Computed values

Formula; Space group; Case; Functional; Remark; Result
Pt1 Ru1; P4/nmm; -; LDA; -; volume per atom 14.0 Å³/atom
Ag2 Sn1 Te4 Zn1; I-4; -; r2SCAN; -; "unit-cell edge length a 6.429 angstrom; lattice constant c 12.46 angstrom; ρ 5.869 g/cm³; average nearest-neighbour interatomic distance 2.704 angstrom"
ordered In0.375Ga0.625P0.25As0.75; R3m; ε_biax = +1.6% in the (0001) plane, all other strains zero; GW (G₀W₀@r²SCAN); -; computed smallest valence-to-conduction band gap at the same k-point 0.659 eV
As1 Sc2 Se1; P63/mmc; -; PBEsol; -; "density of electronic states g(E) within roughly 0.2 eV on either side of the Fermi level 0.477 states/eV per atom; Hill shear modulus 59.30 GPa; E_VRH 146.1 GPa; single-crystal elastic constant C11 152.1 GPa; single-crystal elastic constant C12 51.62 GPa; single-crystal elastic constant C13 61.71 GPa"
C1 Ge3 Pb2; Cm; -; PBEsol; -; volume per atom 23.8 Å³/atom
Al1 Co4 Ga1 Ge1 In1; Pmm2; -; PET-OMat-S (machine-learned potential); -; bulk modulus B_0 150 GPa
S2 Si1; Pna21; ε_biax = +1.5% in the (001) plane, all other strains zero; TPSS; -; computed energy gap 3.35 eV
C1 N2 Ta2 V1; Cm; using the Ta2NbCN2 cell parameters; SG4; -; computed energy gap 0.00 eV
KNbS3; R-3; -; r2SCAN; without LO-TO splitting; ω_max(Γ) 403 cm-1
Ir3ZnGa2; P4/mmm; -; LDA; -; density of electronic states g(E) within roughly 0.2 eV on either side of the Fermi level 0.183 states/eV per atom
Ru3 V2; I4/mmm; -; LDA; -; ΔH_f -0.15 eV per atom
PtNiCu2; P4/mmm; -; PET-OMat-S (machine-learned potential); -; "Hill shear modulus 63.54 GPa; E_VRH 170.6 GPa; single-crystal elastic constant C11 228.3 GPa; single-crystal elastic constant C12 157.5 GPa; single-crystal elastic constant C13 156.2 GPa; single-crystal elastic constant C33 224.3 GPa"